The etch step (*Ge)2(*SiH)SiF + HF(g) → (*Ge)2SiF2 + *SiH2 (HF breaking the Si-Si dimer bond; Ge in place of two of the site's Si neighbours) on silicon (100)-(2×1) with a single hydrogen on each dimer atom (surface area of 1.18 nm² per cell) was studied in transition-state theory on ωB97M-V//r2SCAN+rVV10 (remark: r2SCAN+rVV10 missed its lab check on barriers), where its log10 of the pseudo-first-order rate constant in s⁻¹ per free site, from the gas at 1 Torr and 25 °C equals -17.5, its log10 of the pseudo-first-order rate constant in s⁻¹ per free site, from the gas at 1 Torr and 250 °C equals -8.6, its log10 of the pseudo-first-order rate constant in s⁻¹ per free site, from the gas at 1 Torr and 600 °C equals -3.8, its lg(k/s⁻¹) at 25 °C, reactant already adsorbed equals -13.5, its lg(k/s⁻¹) at 250 °C, reactant already adsorbed equals -2.4 and its lg(k/s⁻¹) at 600 °C, reactant already adsorbed equals 3.5.

The reaction O-SiPh(OMe)2* + H2O → O-SiPh(OH)(OMe)* + MeOH (co-reactant's ligand exchange; following O-H* + SiPh(OMe)3 → O-SiPh(OMe)2* + MeOH; the grafted Si is bonded to one O of the surface) on amorphous SiO2 surface with an OH density of 4.1 nm⁻² (A = 1.45 nm² per surface cell) was studied in transition-state theory on HSE06-D3(BJ)//r2SCAN+rVV10 (remark: r2SCAN+rVV10 missed its lab check on barriers; a higher saddle may lie on the way; one patch of a glass that a learned potential made), where its lg(r/s⁻¹) per free surface site, gas → TS, 1 Torr, 100 °C equals -7.8, its lg(r/s⁻¹) per free surface site, gas → TS, 1 Torr, 200 °C equals -6.0, its lg(r/s⁻¹) per free surface site, gas → TS, 1 Torr, 300 °C equals -4.8, its lg(r/s⁻¹) per free surface site, gas → TS, 1 Torr, 400 °C equals -4.0, its common logarithm of the rate constant in s⁻¹ for the adsorbed reactant to cross the barrier at 100 °C equals -3.6 and its common logarithm of the rate constant in s⁻¹ for the adsorbed reactant to cross the barrier at 200 °C equals -0.4.